Simulation summary

We ran r²SCAN+U on Ca2Co3O8 (P-1) and found that its ω_max is 727 cm-1, its highest longitudinal-optic mode frequency at the Brillouin zone centre is 722 cm-1, its first moment of the normalized phonon density of states is 410 cm-1, its Debye temperature from the mean phonon frequency is 787 K, its largest gap in the phonon spectrum is 0 cm-1 and its zero-point energy is 76.3 meV/atom. We ran r²SCAN on Cu₂GeSe₃ (Cc, no. 9) (remark: may be too low, without LO-TO splitting) and found that its ω_max is 279 cm-1. We ran r²SCAN+rVV10 on NaHoSe₂ (R3̄m, no. 166) and found that its ω_max is 227 cm-1, its highest longitudinal-optic mode frequency at the Brillouin zone centre is 227 cm-1, its first moment of the normalized phonon density of states is 133 cm-1, its Debye temperature from the mean phonon frequency is 255 K, its largest gap in the phonon spectrum is 0 cm-1 and its zero-point energy is 24.7 meV/atom. When BaFe₂O₄ (Cmc2₁, no. 36) is calculated with r²SCAN+U, the ω_max is 793 cm-1, the highest longitudinal-optic mode frequency at the Brillouin zone centre is 789 cm-1, the first moment of the normalized phonon density of states is 320 cm-1, the Debye temperature from the mean phonon frequency is 615 K, the largest gap in the phonon spectrum is 37 cm-1 and the zero-point energy is 59.6 meV/atom. When BaSm₂PtO₅ (P4/mbm, no. 127) is calculated with r²SCAN, the ω_max is 728 cm-1, the first moment of the normalized phonon density of states is 272 cm-1, the Debye temperature from the mean phonon frequency is 522 K, the largest gap in the phonon spectrum is 128 cm-1, the zero-point energy is 50.6 meV/atom and the constant-volume specific heat capacity at 298 K is 0.264 J g⁻¹ K⁻¹. We ran r²SCAN+U on YVF₅ (C2/c, no. 15) and found that its ω_max is 626 cm-1, its highest longitudinal-optic mode frequency at the Brillouin zone centre is 626 cm-1, its first moment of the normalized phonon density of states is 263 cm-1, its Debye temperature from the mean phonon frequency is 505 K, its largest gap in the phonon spectrum is 0 cm-1 and its zero-point energy is 49.0 meV/atom. We ran r²SCAN+U on WP3O9 (Cc) and found that its ω_max is 1336 cm-1, its first moment of the normalized phonon density of states is 532 cm-1, its Debye temperature from the mean phonon frequency is 1020 K, its largest gap in the phonon spectrum is 172 cm-1, its zero-point energy is 98.9 meV/atom and its constant-volume specific heat capacity at 298 K is 0.481 J g⁻¹ K⁻¹. When SrGaSbO (P6₃mc, no. 186) is calculated with r²SCAN, the ω_max is 619 cm-1, the first moment of the normalized phonon density of states is 195 cm-1, the Debye temperature from the mean phonon frequency is 373 K, the largest gap in the phonon spectrum is 193 cm-1, the zero-point energy is 36.2 meV/atom and the constant-volume specific heat capacity at 298 K is 0.307 J g⁻¹ K⁻¹. We ran r²SCAN+rVV10 on Ni(SCN)₂ (C2/m, no. 12) and found that its ω_max is 2221 cm-1, its highest longitudinal-optic mode frequency at the Brillouin zone centre is 2221 cm-1, its first moment of the normalized phonon density of states is 491 cm-1, its Debye temperature from the mean phonon frequency is 942 K, its largest gap in the phonon spectrum is 1366 cm-1 and its zero-point energy is 91.3 meV/atom. When 2H-AuAlO2 (P63/mmc) is calculated with r²SCAN, the ω_max is 816 cm-1, the highest longitudinal-optic mode frequency at the Brillouin zone centre is 816 cm-1, the first moment of the normalized phonon density of states is 382 cm-1, the Debye temperature from the mean phonon frequency is 732 K, the largest gap in the phonon spectrum is 0 cm-1 and the zero-point energy is 71.0 meV/atom. When CaTi2SnO6 (Amm2) is calculated with r²SCAN, the ω_max is 903 cm-1, the highest longitudinal-optic mode frequency at the Brillouin zone centre is 891 cm-1, the first moment of the normalized phonon density of states is 347 cm-1, the Debye temperature from the mean phonon frequency is 666 K, the largest gap in the phonon spectrum is 18 cm-1 and the zero-point energy is 64.6 meV/atom. We ran r²SCAN+rVV10 on ZnV2O2F8 (P-1) and found that its ω_max is 1143 cm-1, its highest longitudinal-optic mode frequency at the Brillouin zone centre is 1142 cm-1, its first moment of the normalized phonon density of states is 340 cm-1, its Debye temperature from the mean phonon frequency is 653 K, its largest gap in the phonon spectrum is 376 cm-1 and its zero-point energy is 63.3 meV/atom.